Computed values

| Compound | Space group | System | Theory | Remark | top zone-centre optical mode [1/cm] |
|---|---|---|---|---|---|
| Co2NiGe2 | R3m | at 8 GPa | MACE-MPA-0 (machine-learned potential) | without LO-TO splitting | 277 |
| Ba$_{2}$MgSeO$_{6}$ | Fm$\bar{3}$m, cubic | - | PBEsol | without LO-TO splitting | 664 |
| EuOH | R$\bar{3}$m, rhombohedral | -4.5% biaxial strain in the (0001) plane | r2SCAN | without LO-TO splitting | 978 |
| PbGe$_{8}$Si$_{3}$ | P3m1, trigonal | +2.25% shear strain between [1-100] and [11-20] | PBEsol | without LO-TO splitting | 378 |